crystal, space group, case, method, remark, specific surface energy [J/m^2]
BiMnSe3, P21/m, "(010)-oriented surface, 12.7 Å film", PBEsol, -, 0.3
Pt2Au, I4/mmm, "(100)-oriented surface, 4.2 Å film", PET-MAD-S 1.6 (machine-learned potential), -, 1.8
Sr2GeO4, Fddd, "(010)-oriented surface, 5.2 Å film", r2SCAN, -, 0.7
V3Mo, Cmcm, "(001)-oriented surface, 8.6 Å film", r²SCAN+D3(BJ), -, 3.3
Sc2PtSn, P4/mmm, "(110) surface, 6.9 Å film", PBEsol, -, 1.0
Mg4Sn3, Immm, "(110) surface, 7.9 Å film", vdW-DF2, doubtful: it includes the strain energy of another functional's geometry, 0.3
HfZr4Ag, P4/mmm, "(110)-oriented surface, 6.6 Å film", PET-OMat-S (machine-learned potential), -, 1.5
SnTe3, P4/mmm, "(110)-oriented surface, 12.6 Å film", MS-PBEl, doubtful: it includes the strain energy of another functional's geometry, 0.1
Rb2AgRhCl6, Fm-3m, "(110) surface, 14.0 Å film", MS-B86bl, doubtful: it includes the strain energy of another functional's geometry, 0.2
ordered Ba0.5Ca0.5ZnGe, P-3m1, "(11-20)-oriented surface, 6.5 Å film", r2SCAN, doubtful: it includes the strain energy of another functional's geometry, 1.0
ordered Cd0.2Zn0.8S0.6Te0.4, Imm2, "(010)-oriented surface, 6.1 Å film", PBEsol, -, 0.4
TiNi4P2, P42/mnm, "(001)-oriented surface, 3.5 Å film", r2SCAN, -, 2.0
Y2HfP3, I4/mmm, "(001)-oriented surface, 16.3 Å film", HSE03, doubtful: it includes the strain energy of another functional's geometry, 0.8
YRhSb, F-43m, "(110)-oriented surface, 11.4 Å film", PBEsol, -, 1.2
Zr5Ru4Ni, P4/mmm, "(101)-oriented surface, 9.5 Å film", LDA, doubtful: it includes the strain energy of another functional's geometry, 2.8
W2Al, P-3m1, "(11-20)-oriented surface, 8.9 Å film", HSE06, doubtful: it includes the strain energy of another functional's geometry, 2.8
ScS, P63/mmc, "(10-10) surface, 6.1 Å film", SCAN+rVV10, doubtful: it includes the strain energy of another functional's geometry, 1.1
CuGa2Te4, I-42m, "(101) surface, 15.5 Å film", r²SCAN+D4+SOC, doubtful: it includes the strain energy of another functional's geometry, 0.5
HfZrBiSb, P-3m1, "(11-20)-oriented surface, 4.1 Å film", PET-OMAD-S (machine-learned potential), -, 0.8
BaHfSe3, Cmcm, "(001)-oriented surface, 5.2 Å film", r²SCAN+SOC, doubtful: it includes the strain energy of another functional's geometry, 0.3
La2CoCuO6, R-3, "(11-20)-oriented surface, 8.2 Å film", PBEsol, -, 1.0
ordered AlP0.75As0.25, P3m1, "(11-20)-oriented surface, 5.8 Å film", PBEsol, -, 0.9
Zr2BN, Cmcm, "(100) surface, 8.3 Å film", r²SCAN+rVV10, -, 3.0
Fe2Ga3, P-3m1, "(0001) surface, 14.6 Å film", r2SCAN, -, 1.7
LaPdSb2, P4/nmm, "(100)-oriented surface, 4.5 Å film", PET-MAD-S 1.6 (machine-learned potential), -, 0.7
CsKNaP, P-3m1, "(10-10) surface, 4.5 Å film", PBEsol, -, 0.2
C40 TaGe2, -, "(11-20)-oriented surface, 6.6 Å film", PBEsol, -, 1.8
Au3In5Sb, Imm2, "(010)-oriented surface, 13.9 Å film", PET-MAD-S 1.6 (machine-learned potential), -, 0.6
GaB2P2Sb, P3m1, "(11-20)-oriented surface, 9.0 Å film", HSEsol, doubtful: it includes the strain energy of another functional's geometry, 0.9
TiMo3, Immm, "(010)-oriented surface, 6.6 Å film", LDA, doubtful: it includes the strain energy of another functional's geometry, 3.3
MoRhCo2, P3m1, "(11-20)-oriented surface, 4.0 Å film", r2SCAN, -, 2.4
MoPt2, Immm, "(110) surface, 9.0 Å film", HSE06, doubtful: it includes the strain energy of another functional's geometry, 2.1